First-principles data

Q: What does PBEsol give for the band of the Si-Si stretch of SiH3 bonded to Si (mixed with the Ge-Si stretch of SiH2 bonded to Ge and Si; one mode per cell) at the reacting site after the step Si2H6(g) → Si2H5* + H* (at two bonded surface atoms (bare Ge and bare Ge)) on H-terminated Si(110) (apart from the reaction site) (1.3 nm² supercell) (remark: the product may have lower forms)?
A: The harmonic wavenumber is 437 cm-1.

Q: What does RPBE at r2SCAN's lattice give for P on Si's site next to interstitial H in zinc-blende SiGe in F-43m (an ordered alloy, charge 0, C3v symmetry, local vibrational mode: the 2nd highest of 2, a bend or wag of H across its bond to P, 2-fold degenerate) (remark: may depend on the cell's size and k-points)?
A: The harmonic wavenumber is 841 cm-1.

Task: estimate the r2SCAN+rVV10 result for the band of the Si-O stretch of O bonded to Hf and Si (mixed with the symmetric Hf-O stretch of O bonded to Hf and Si; the higher in wavenumber of 2 such; one mode per cell) at the reacting site after the step O-H* + O-HfCl3* → (O)2HfCl2* + HCl (earlier: HfCl4 binds at O-H and loses Cl as HCl) on a-SiO2 with 4.1 surface OH sites per nm² (1.5 nm² supercell) (remark: such values missed their lab check in r2SCAN+rVV10; one small patch, and a learned potential made the glass; the product may have lower forms).
Answer: harmonic wavenumber 1076 cm-1 and harmonic wavenumber with D in place of H 1075 cm-1

Q: What does rev-vdW-DF2 give for the band of the bend of CH bonded to three Si (mixed with the antisymmetric Si-C stretch of CH bonded to three Si; 11 modes per cell) on hydrogen-terminated C-face 4H-SiC(000-1) surface (one H on each surface C) (1.0 nm² supercell)?
A: The harmonic wavenumber (intensity-weighted mean) is 867 cm-1.

Task: estimate the r2SCAN+rVV10 result for the band of the Al-O stretch of OH bonded to two Al (one mode per cell) at the reacting site after the step O-H* + MoCl5 → O-MoCl4* + HCl on hydroxylated (0001) surface of α-Al2O3 at a bridging OH coverage of 15.3 nm⁻² (1.4 nm² supercell) (remark: such values missed their lab check in r2SCAN+rVV10; the product may have lower forms; less sure, as it couples to atoms that were held).
Answer: harmonic wavenumber 716 cm-1

Task: estimate the PBEsol at r2SCAN's lattice result for a C_Si-V_N pair in β-N4Si3 (charge +3, Cs symmetry, local vibrational mode: the 2nd highest of 2).
Answer: harmonic wavenumber 1240 cm-1

Task: estimate the r2SCAN+rVV10 result for the band of the bend of OH bonded to Hf and Zn (the lower in wavenumber of 2 such; one mode per cell) at the reacting site after the step O-H* + ZnEt2 → O-ZnEt* + C2H6 on hydroxylated monoclinic HfO2(-111), with 2.3 terminal OH and 2.3 bridging OH per nm² (1.3 nm² cell) (remark: such values missed their lab check in r2SCAN+rVV10; the product may have lower forms).
Answer: harmonic wavenumber 541 cm-1

Task: estimate the PBEsol result for the band of the Ge-H stretch of GeH bonded to three Ge (2 modes per cell) at the reacting site after the step PH3(g) → PH2* + H* (at two bonded surface atoms (bare Ge and bare Ge)) on H-terminated Ge(110) (apart from the reaction site) (1.4 nm² supercell) (remark: the product may have lower forms).
Answer: harmonic wavenumber (intensity-weighted mean) 1986 cm-1